Simulation summary

ordered BaZn₀.₂₅Cd₀.₇₅OS (Cm, #8) / SevenNet-0+D3(BJ) (machine-learned potential) / incompressibility 56 GPa
ScMo2Al3In (Fmm2) / r2SCAN / incompressibility 139 GPa
YTaO4 (I41md) / PBEsol / incompressibility 190 GPa
Nb4Se3S3 (Pm) / PET-OMat-S (machine-learned potential) / incompressibility 72 GPa
Ca5 Ga2 In1 (I4/mcm, #140) / PBEsol / incompressibility 32 GPa
Pt4Pd5Zn4 (I4/m) / PET-OMat-S (machine-learned potential) / incompressibility 166 GPa
Ba8Mg2InSn (I4/mmm) / PET-MAD-S 1.6 (machine-learned potential) / incompressibility 12 GPa
GaSn2As (I-42d) / r2SCAN / incompressibility 51 GPa